- (11-20) hexagonal ScZn2Te3H surface in P-6m2, 7.8 Å film: PBEsol EA 4.6 eV